HSE06 on r2SCAN geometries run on amorphous-phase Ga2O3, O atom (bonded to 3 Ga; 3.24 Å from the defect) at an O vacancy holding two H (charge 0; as two H on metals; the missing O was bonded to 3 Ga; nearest metals Ga at 1.9 Å, Ga at 2.2 Å, Ga at 2.6 Å, Ga at 2.7 Å and Ga at 2.9 Å) (remark: such values missed their lab check; a learned potential made the glass) finished: ¹⁷O quadrupolar coupling constant C_Q = 5.89 MHz
LAK on r2SCAN geometries run on a-In–Ga–Zn–O with cation ratio In:Ga:Zn = 10:1:1, O atom (bonded to 3 In at 2.05 to 2.19 Å), defect-free, quenched sample 6 (remark: such values missed their lab check; a learned potential made the glass) finished: ¹⁷O quadrupolar coupling constant C_Q = 3.20 MHz
r2SCAN with semicore states run on a-In-Zn-O (cation ratio In:Zn = 2:1), O atom (bonded to 3 In and 1 Zn at 1.98 to 2.30 Å) (the lower in coupling of 2 such), defect-free, quenched sample 6 (remark: such values missed their lab check; a learned potential made the glass) finished: ¹⁷O quadrupolar coupling constant C_Q = 1.58 MHz
LAK on r2SCAN geometries run on a-In-Ga-O (cation ratio In:Ga = 3:1), O atom (bonded to 1 In and 2 Ga at 1.88 to 2.11 Å), defect-free, quenched sample 6 (remark: such values missed their lab check; a learned potential made the glass) finished: ¹⁷O quadrupolar coupling constant C_Q = 2.69 MHz
HSE06 on r2SCAN geometries run on a-In-Zn-O (cation ratio In:Zn = 1:2), O atom (bonded to 1 In and 3 Zn; 2.53 Å from the defect) at interstitial H (charge -1; as H on metal; nearest metals Zn at 1.8 Å, In at 2.0 Å, In at 2.1 Å, Zn at 2.9 Å and Zn at 2.9 Å) (remark: such values missed their lab check; a learned potential made the glass; usually not the lowest form at this charge; includes a lasting rearrangement of the glass) finished: ¹⁷O quadrupolar coupling constant C_Q = -3.18 MHz
LAK on r2SCAN geometries run on a-In-Ga-O (cation ratio In:Ga = 2:1), O atom (neighbours Ga at 1.90 Å (which has 5 O), In at 2.10 Å (4 O), In at 2.25 Å (6 O); 2.46 Å from the defect) at an O vacancy with one H 4.1 Å away (charge -1; as H on metal; the missing O was bonded to 1 In and 2 Ga; the metals nearest to the vacant site are In at 1.6 Å, In at 1.6 Å, In at 2.9 Å, In at 3.2 Å and Ga at 3.5 Å) (remark: such values missed their lab check; a learned potential made the glass; metals trap two of the electrons, and in HSE06 such forms are almost never as stable as charge +1) finished: ¹⁷O quadrupolar coupling constant C_Q = 3.81 MHz, quadrupolar asymmetry = 0.67
LAK on r2SCAN geometries run on a-In-Ga-O (cation ratio In:Ga = 1:5), O atom (bonded to 3 Ga at 1.84 to 2.05 Å), defect-free, quenched sample 3 (remark: such values missed their lab check; a learned potential made the glass) finished: ¹⁷O quadrupolar coupling constant C_Q = 4.40 MHz
LAK on r2SCAN geometries run on a-In–Ga–Zn–O with cation ratio In:Ga:Zn = 1:1:4, O atom (neighbours Ga at 1.91 Å (which has 4 O), Ga at 1.98 Å (4 O), Zn at 2.03 Å (4 O), In at 2.29 Å (5 O); 3.05 Å from the defect) at an O vacancy (charge +2; the missing O was bonded to 2 In and 2 Zn; nearest metals Zn at 2.2 Å, Zn at 2.2 Å, Ga at 2.7 Å, In at 2.8 Å and In at 2.9 Å) (remark: such values missed their lab check; a learned potential made the glass; the sign means little, as η is near 1) finished: ¹⁷O quadrupolar coupling constant C_Q = -2.14 MHz, quadrupolar asymmetry = 0.97
DFT-r2SCAN run on a-In-Zn-O (cation ratio In:Zn = 1:3), O atom (bonded to 4 Zn; 3.58 Å from the defect) at interstitial H (charge +1; as a hydroxyl; nearest metals Zn at 2.4 Å, Zn at 2.4 Å, Zn at 2.5 Å, Zn at 2.5 Å and In at 3.0 Å) (remark: such values missed their lab check; a learned potential made the glass; includes a lasting rearrangement of the glass) finished: ¹⁷O quadrupolar coupling constant C_Q = -1.49 MHz, quadrupolar asymmetry = 0.47
LAK on r2SCAN geometries run on amorphous In-Ga-Zn oxide (In:Ga:Zn = 1:4:1), O atom (bonded to 1 In and 2 Ga; 1.81 Å from the defect) at interstitial H (charge -1; as a hydroxyl; nearest metals Zn at 2.4 Å, Ga at 2.5 Å, Zn at 2.6 Å, Ga at 2.6 Å and In at 3.1 Å) (remark: such values missed their lab check; a learned potential made the glass; metals trap two of the electrons, and in HSE06 such forms are almost never as stable as charge +1; includes a lasting rearrangement of the glass) finished: ¹⁷O quadrupolar coupling constant C_Q = -3.42 MHz
DFT-r2SCAN run on a-In–Ga–Zn–O with cation ratio In:Ga:Zn = 2:1:3, O atom (bonded to 3 In and 1 Ga; 2.84 Å from the defect) at an O vacancy holding two H (charge 0; as two H on metals; the missing O was bonded to 1 Ga and 3 Zn; nearest metals Zn at 1.9 Å, Zn at 2.0 Å, Zn at 2.5 Å, Ga at 3.2 Å and Zn at 3.3 Å) (remark: such values missed their lab check; a learned potential made the glass; the sign means little, as η is near 1) finished: ¹⁷O quadrupolar coupling constant C_Q = -3.19 MHz, quadrupolar asymmetry = 0.98
HSE06 on r2SCAN geometries run on a-In-Ga-O (cation ratio In:Ga = 1:1), O atom (bonded to 1 In and 2 Ga; 3.32 Å from the defect) at an O vacancy (charge 0; the missing O was bonded to 1 In and 2 Ga; nearest metals In at 1.5 Å, Ga at 1.8 Å, Ga at 2.5 Å, Ga at 3.0 Å and Ga at 3.6 Å) (remark: such values missed their lab check; a learned potential made the glass) finished: ¹⁷O quadrupolar coupling constant C_Q = 5.14 MHz
LAK on r2SCAN geometries run on a-Ga-Zn-O (cation ratio Ga:Zn = 1:1), O atom (bonded to 2 Ga and 1 Zn; 3.90 Å from the defect) at an O vacancy holding one H (charge +1; as H on metal; the missing O was bonded to 2 Ga and 1 Zn; nearest metals Zn at 1.9 Å, Ga at 2.0 Å, Ga at 3.1 Å, Zn at 3.3 Å and Zn at 3.5 Å) (remark: such values missed their lab check; a learned potential made the glass) finished: ¹⁷O quadrupolar coupling constant C_Q = 4.61 MHz
r2SCAN with semicore states run on a-In–Ga–Zn–O with cation ratio In:Ga:Zn = 1:3:6, O atom (bonded to 1 Ga and 2 Zn at 1.80 to 2.00 Å), defect-free, quenched sample 6 (remark: such values missed their lab check; a learned potential made the glass) finished: ¹⁷O quadrupolar coupling constant C_Q = 4.20 MHz
LAK on r2SCAN geometries run on a-Ga-Zn-O (cation ratio Ga:Zn = 5:1), O atom (bonded to 2 Ga and 1 Zn at 1.83 to 1.93 Å), defect-free, quenched sample 7 (remark: such values missed their lab check; a learned potential made the glass) finished: ¹⁷O quadrupolar coupling constant C_Q = 5.34 MHz
r2SCAN with semicore states run on amorphous In-Ga-Zn oxide (In:Ga:Zn = 1:1:2), O atom (bonded to 1 In, 1 Ga and 1 Zn at 1.80 to 2.10 Å) (the higher in coupling of 2 such), defect-free, quenched sample 8 (remark: such values missed their lab check; a learned potential made the glass) finished: ¹⁷O quadrupolar coupling constant C_Q = 4.66 MHz
LAK on r2SCAN geometries run on amorphous In-Ga-Zn oxide (In:Ga:Zn = 5:1:6), O atom (bonded to 1 In and 3 Zn; 2.91 Å from the defect) at an O vacancy holding one H (charge -1; as H on metal; the missing O was bonded to 1 In and 2 Zn; nearest metals Zn at 1.9 Å, Zn at 2.0 Å, In at 2.4 Å, In at 2.7 Å and Zn at 2.8 Å) (remark: such values missed their lab check; a learned potential made the glass; metals trap two of the electrons, and in HSE06 such forms are almost never as stable as charge +1) finished: ¹⁷O quadrupolar coupling constant C_Q = 1.01 MHz
HSE06 on r2SCAN geometries run on a-In-Zn-O (cation ratio In:Zn = 1:1), O atom (bonded to 3 In and 1 Zn; 2.58 Å from the defect) at an O vacancy (charge +2; the missing O was bonded to 2 In and 2 Zn; nearest metals Zn at 2.1 Å, In at 2.3 Å, Zn at 2.5 Å, In at 3.0 Å and In at 3.6 Å) (remark: such values missed their lab check; a learned potential made the glass; includes a lasting rearrangement of the glass) finished: ¹⁷O quadrupolar coupling constant C_Q = 1.39 MHz
DFT-r2SCAN run on amorphous In-Ga oxide (In:Ga = 1:2), O atom (bonded to 1 In and 2 Ga; 3.15 Å from the defect) at interstitial H (charge -1; as a hydroxyl; nearest metals Ga at 2.4 Å, In at 2.7 Å, Ga at 2.8 Å, Ga at 3.1 Å and Ga at 3.2 Å) (remark: such values missed their lab check; a learned potential made the glass; metals trap two of the electrons, and in HSE06 such forms are almost never as stable as charge +1; includes a lasting rearrangement of the glass) finished: ¹⁷O quadrupolar coupling constant C_Q = 4.76 MHz, quadrupolar asymmetry = 0.69
LAK on r2SCAN geometries run on amorphous-phase In2O3, O atom (bonded to 4 In; 2.71 Å from the defect) at interstitial H (charge -1; as a hydroxyl; nearest metals In at 2.3 Å, In at 2.6 Å, In at 2.7 Å, In at 2.9 Å and In at 3.0 Å) (remark: such values missed their lab check; a learned potential made the glass; metals trap two of the electrons, and in HSE06 such forms are almost never as stable as charge +1; includes a lasting rearrangement of the glass) finished: ¹⁷O quadrupolar coupling constant C_Q = -2.24 MHz
LAK on r2SCAN geometries run on a-In–Ga–Zn–O with cation ratio In:Ga:Zn = 2:1:1, O atom (bonded to 3 In; 2.99 Å from the defect) at an O vacancy holding two H (charge 0; as two H on metals; the missing O was bonded to 3 In; nearest metals In at 1.9 Å, In at 2.1 Å, In at 2.3 Å, In at 3.1 Å and Ga at 3.4 Å) (remark: such values missed their lab check; a learned potential made the glass) finished: ¹⁷O quadrupolar coupling constant C_Q = 3.83 MHz
r2SCAN with semicore states run on amorphous In-Zn oxide (In:Zn = 5:1), O atom (bonded to 2 In and 2 Zn at 1.97 to 2.18 Å), defect-free, quenched sample 5 (remark: such values missed their lab check; a learned potential made the glass; the sign means little, as η is near 1) finished: ¹⁷O quadrupolar coupling constant C_Q = -1.45 MHz
LAK on r2SCAN geometries run on amorphous In-Zn oxide (In:Zn = 1:5), O atom (bonded to 4 Zn at 1.91 to 2.24 Å), defect-free, quenched sample 4 (remark: such values missed their lab check; a learned potential made the glass) finished: ¹⁷O quadrupolar coupling constant C_Q = 3.54 MHz
DFT-r2SCAN run on a-In–Ga–Zn–O with cation ratio In:Ga:Zn = 1:2:1, O atom (bonded to 3 Ga; 3.35 Å from the defect) at interstitial H (charge -1; as H on metal; nearest metals Zn at 1.6 Å, Ga at 1.8 Å, Ga at 2.6 Å, Ga at 3.2 Å and In at 3.2 Å) (remark: such values missed their lab check; a learned potential made the glass; usually not the lowest form at this charge; includes a lasting rearrangement of the glass) finished: ¹⁷O quadrupolar coupling constant C_Q = 4.62 MHz, quadrupolar asymmetry = 0.64
r2SCAN with semicore states run on a-In–Ga–Zn–O with cation ratio In:Ga:Zn = 2:1:2, O atom (bonded to 2 In, 1 Ga and 1 Zn at 1.86 to 2.20 Å), defect-free, quenched sample 5 (remark: such values missed their lab check; a learned potential made the glass) finished: ¹⁷O quadrupolar coupling constant C_Q = -1.59 MHz
HSE06 on r2SCAN geometries run on a-Ga-Zn-O (cation ratio Ga:Zn = 2:1), O atom (bonded to 2 Ga and 1 Zn; 3.03 Å from the defect) at an O vacancy (charge 0; the missing O was bonded to 2 Ga and 2 Zn; nearest metals Zn at 1.6 Å, Zn at 1.6 Å, Ga at 1.9 Å, Ga at 2.5 Å and Ga at 3.5 Å) (remark: such values missed their lab check; a learned potential made the glass) finished: ¹⁷O quadrupolar coupling constant C_Q = 5.34 MHz
r2SCAN with semicore states run on a-Ga-Zn-O (cation ratio Ga:Zn = 1:2), O atom (bonded to 3 Zn at 1.90 to 1.91 Å), defect-free, quenched sample 3 (remark: such values missed their lab check; a learned potential made the glass) finished: ¹⁷O quadrupolar coupling constant C_Q = 4.12 MHz
HSE06 on r2SCAN geometries run on amorphous In-Ga-Zn oxide (In:Ga:Zn = 2:3:1), O atom (bonded to 2 In and 1 Ga; 3.73 Å from the defect) at an O vacancy (charge 0; the missing O was bonded to 3 In; nearest metals In at 1.8 Å, In at 2.0 Å, In at 2.5 Å, Zn at 3.4 Å and Ga at 3.5 Å) (remark: such values missed their lab check; a learned potential made the glass; the sign means little, as η is near 1) finished: ¹⁷O quadrupolar coupling constant C_Q = 4.24 MHz
HSE06 on r2SCAN geometries run on amorphous In-Ga-Zn oxide (In:Ga:Zn = 5:1:3), O atom (bonded to 1 Ga and 2 Zn; 3.61 Å from the defect) at an O vacancy holding one H (charge -1; as H on metal; the missing O was bonded to 4 In; nearest metals In at 1.7 Å, In at 1.8 Å, In at 2.2 Å, In at 2.4 Å and Zn at 3.2 Å) (remark: such values missed their lab check; a learned potential made the glass; it may ionize in a larger cell; metals trap two of the electrons, and in HSE06 such forms are almost never as stable as charge +1) finished: ¹⁷O quadrupolar coupling constant C_Q = 5.40 MHz
HSE06 on r2SCAN geometries run on a-In–Ga–Zn–O with cation ratio In:Ga:Zn = 3:1:1, O atom (of a hydroxyl; neighbours Ga at 1.93 Å (which has 5 O), Ga at 2.11 Å (6 O), In at 2.62 Å (6 O); H at 0.982 Å; 0.98 Å from the defect) at interstitial H (charge +1; as a hydroxyl; nearest metals Ga at 2.4 Å, In at 2.6 Å, Ga at 2.6 Å, In at 2.9 Å and In at 2.9 Å) (remark: such values missed their lab check; a learned potential made the glass) finished: ¹⁷O quadrupolar coupling constant C_Q = -4.59 MHz, quadrupolar asymmetry = 0.89
r2SCAN with semicore states run on amorphous In-Ga-Zn oxide (In:Ga:Zn = 4:1:1), O atom (bonded to 3 In at 2.04 to 2.23 Å), defect-free, quenched sample 6 (remark: such values missed their lab check; a learned potential made the glass) finished: ¹⁷O quadrupolar coupling constant C_Q = 5.23 MHz